Calculated properties

Task: estimate the r2SCAN result for MgPb3Se4 (space group P4/mmm, tetragonal).
Answer: density 7.218 g/cm^3, mean distance to the closest neighbouring atom 2.872 Å, cell parameter a 4.293 Å, c lattice constant 12.01 Å and mean bond length between the Mg site and its 6 nearest neighbours 2.936 Å

Task: estimate the PET-OMat-S (machine-learned potential) result for Al3As4GaIn2Sb2 (space group Cm, monoclinic).
Answer: E_f -0.2 eV/atom

Task: estimate the rVV10 result for ClHSZr (space group R3m, rhombohedral) (under uniaxial strain of +2.4% in the [1-100] direction) (remark: without LO-TO splitting).
Answer: highest optical phonon frequency at Γ 1292 cm^-1

Q: What does PBEsol give for BaS2Se4Sr5 (space group Cm, monoclinic)?
A: The low-frequency dielectric constant is 12.

Q: What does PET-MAD-S 1.6 (machine-learned potential) give for Ti2N2O (space group I4/mmm) (remark: without LO-TO splitting)?
A: The highest optical phonon frequency at Γ is 712 cm^-1.

Q: What does r2SCAN give for Pt2ZnAl (space group P4/mmm)?
A: The resistivity ρ at 300 K is 6 μΩ-cm.

Task: estimate the HSE12s result for B2Eu (space group I4/mmm, tetragonal) (remark: not the ground state).
Answer: net magnetic moment μ 2.3 μB/atom

Task: estimate the rSCAN result for Fe2Rh (space group Fd-3m, cubic).
Answer: E_f 0.0 eV/atom